Pb2HfTiN4 in Pmc21, 2 + 2 superlattice | PET-OMat-S (machine-learned potential) | E_f -0.7 eV atom⁻¹